Calculated properties

With SevenNet-0 (machine-learned potential), we obtain for Si substituting for Al in PbAl2O4 in Ama2 (1 in 12) an energy of substitution of 0.42 eV.
With DFT (PBE), we obtain for a substitutional hafnium impurity at the titanium site (Hf_{Ti}) in ordered Zr0.75Ti0.25N in Pm-3m, #221 (on 1 of 4 sublattice sites) (remark: doubtful) an energy of substitution of -0.40 eV.